| Formula | Space group | System | Theory | Remark | Result |
|---|---|---|---|---|---|
| electron-impact ion-pair formation from gas-phase Al(SiH3)3 yielding Al(SiH3)2⁺ and SiH3⁻ | - | - | r²SCAN-D4//ωB97X-D3(BJ) | not checked against measurements | thermochemical threshold Eth(0 K) 7.91 eV |
| a Ge dangling bond (backed by three Ge) near the interface of SiO2 on Ge(001) | - | 1.1 Å into the Ge from interface 2, total charge 0, reaction: Ge• + H2 → Ge-H + H | LC-ωPBE | one path at one site in one model; not checked against measurements | activation barrier in the forward direction 1.28 eV; reverse barrier 0.09 eV; reaction energy 1.19 eV |
| amorphous HfF4 | - | reaction HfI3* + F* + HI(g) → HfI4* + HF(g) at a top Hf atom (originally bonded to 6 F), 1.39 nm² cell | rev-vdW-DF2//r²SCAN+rVV10 | not checked against measurements; a state may be metastable; one site of one small amorphous model | reaction energy of the ligand's uptake 1.02 eV |
| the aqueous cleavage of the Si-O bond of Si(OSiH3)2(OH)-OH (a cluster model of SiO2) by HF | - | 3 further explicit waters, etchant at 1 mol/L, associative path | ωB97M-V/C-PCM//B3LYP-D4 | this method missed its lab check; the change with temperature is unreliable | per-bond log10 TST rate (rate in s⁻¹) for 1 M etchant at T = 80 °C 1.2 |
| the gas-phase dissociation Rh(C2H4)(CO)⁺ → Rh(C2H4) + CO⁺ | - | - | ωB97M-V//ωB97X-D3(BJ) | not checked against measurements; a ground state's spin is unsure | D(0 K) 8.50 eV |
| an isolated pair of neutral Si and Au atoms | - | lowest electronic state found, relative to the separate atoms | scalar-relativistic CCSD(T) | not checked against measurements | potential energy of interaction with the atoms 0.5 Å apart 1595.1 eV; potential energy of interaction with the atoms 0.6 Å apart 886.7 eV; potential energy of interaction with the atoms 0.7 Å apart 528.2 eV; potential energy of interaction with the atoms 0.8 Å apart 327.9 eV; potential energy of interaction with the atoms 0.9 Å apart 205.2 eV; potential energy of interaction with the atoms 1 Å apart 127.3 eV |
| interstitial oxygen in an m-HfO2(001) stack contacted on both sides by Ti3AlC(001) electrodes | - | 1.9 angstrom from the electrode's outer atomic plane at interface no. 1, 7.5×10¹³ per square centimetre | DFT-r2SCAN | one site in one model; not checked against measurements | E_f at the electrode's EF (O2 molecule reference) -5.59 eV |
| gaseous In(NHMe) | - | name: (methylamido)indium | binary-encounter-Bethe (BEB) theory on Hartree-Fock orbitals with an ωB97M-V threshold | not checked against measurements | total electron impact ionisation cross-section at 8 eV 0.0306 Å²; total electron impact ionisation cross-section at 10 eV 0.764 Å²; total electron impact ionisation cross-section at 12 eV 1.60 Å²; total electron impact ionisation cross-section at 15 eV 2.77 Å²; total electron impact ionisation cross-section at 20 eV 4.82 Å²; total electron impact ionisation cross-section at 30 eV 7.43 Å² |
| GaN (P63mc) with Cd on 2.78% of the Ga sites (1.2×10²¹ cm⁻³) | - | periodic array of neutral dopants, at the undoped r2SCAN lattice, no spin-orbit coupling | LAK on r²SCAN geometries | not checked against measurements; its carriers are neither clearly free nor bound | EC(doped) − EC(undoped) with the host cores aligned 0.026 eV; remaining spectral weight at the bottom of the conduction band 99 %; Cd contribution to the conduction band minimum 1.6 %; difference in conduction band edge energy between spin channels (minority minus majority) 0.021 eV |
| gas-phase reaction Pt(CH2CHCH2)2 → Pt(CH2CHCH2) + CH2CHCH2 | - | - | a collision-limit estimate on ωB97M-V//PBE0-D3(BJ) with Lindemann falloff | not checked against measurements | common logarithm of an upper bound to k in s⁻¹ at 300 °C, N2 bath gas at 100 Pa -14.9 |
| bare W(110) | - | reaction MoOCl4 → MoCl2* + O* + Cl* + Cl* (in which further bonds part too), 1.13 nm² cell | r²SCAN+rVV10 | not checked against measurements | reaction energy from the separated reactants to the adsorbed products, with the surface annealed -8.72 eV |
| SiN adsorbed on the (110) facet of Mo3Si with Si as the terminating layer | - | - | optB88-vdW//rev-vdW-DF2 | the same calculation in rev-vdW-DF2 missed its lab check | E_f [NH3(g)/SiH4(g)/H2(g) reference] -0.42 eV |
| amorphous SiCN:H dielectric whose H atomic fraction is 39% (represented by Si36N22C28H54) | - | reaction Si-N + H2 → Si-H + H-N of one molecule with one Si-N bond, at one 1.77 Å bond picked for a low product, with the attacked Si bonded to 1 H, 1 N and 2 C, and the leaving N to 1 H and 2 Si at angles of 114° and 121° to the bond | PBE0-D3(BJ) on r²SCAN+rVV10 geometries | the same calculation in r2SCAN+rVV10 missed its lab check on reaction energies; the glass is a bond-switching model | reaction energy relative to the gas-phase molecule and the pristine glass (negative = exothermic) -0.90 eV |
| (31-43) twin in TaN (WC prototype) | - | - | DFT-r2SCAN | not checked against measurements; a lower structure may exist | work of separation from the relaxed surface energies of the pristine crystal 3.35 J/m² |
| Rh(111) (clean surface) | - | surface Rh atom (bonded to 9 Rh, and to Cl of the adsorbate; level with the adsorbate-free surface's top heavy atom; one of 6 alike) beside reacted WCl6 (split into Cl5W (on Rh) and Cl (on Rh)), adsorbed at an areal density of 1.01/nm² | r²SCAN ΔSCF on r²SCAN+rVV10 geometries | its lab check passed, but had no case like this; other products may be lower | binding energy Eb of the rhodium 3d5/2 level with respect to the Fermi energy after calibration to one experimental line 306.88 eV; XPS chemical shift of Rh 3d5/2 from the substrate component -0.34 eV; Rh 3d5/2 initial-state shift vs. the substrate line -0.41 eV; relaxation contribution to the Rh 3d5/2 chemical shift with respect to the substrate peak 0.07 eV |
| α-quartz SiO2 | P3_221, #154 | Ir at an interstitial site, spin magnetic moments of 1 and 0 μB in charge states 0 and -1, respectively | HISS + one-dimensional multiphonon theory with HSE06 coupling | depends on where the coupling is taken; such values missed their lab check badly, and real capture can be far faster | electron trapping cross-section at room temperature, direct multiphonon mechanism, trap charge 0 before capture 3.9e-19 cm² |